Calculations on Ge on Si's site next to a vacancy of O in alpha-quartz SiO2 (space group P3221) (charge +1, spin 1/2, about C1 symmetry, nucleus: O with 1 Si at 1.61 Å and 1 Ge at 1.75 Å, 1.75 Å from the atom with the most spin, the highest in isotropic coupling's size of 3 such) with r2SCAN on HSE06 geometries (remark: this charge is never the stable one) yield a nuclear quadrupole coupling constant of ¹⁷O of -6.26 MHz and a ∫(ρ↑ − ρ↓) dV over the atom's Voronoi cell of 0.088 electrons.
Calculations on C on O's site in HfO2 (space group Pca21) (charge -1, spin 1/2, on the O site with 4 Hf at a mean 2.18 Å, about C1 symmetry, nucleus: O with 4 Hf at 2.12 to 2.26 Å, 2.53 Å from the atom with the most spin) with r2SCAN on HSE06 geometries (remark: the electron may be partly the host's own) yield a nuclear quadrupole coupling constant of ¹⁷O of -1.13 MHz and a ∫(ρ↑ − ρ↓) dV over the atom's Voronoi cell of 0.067 electrons.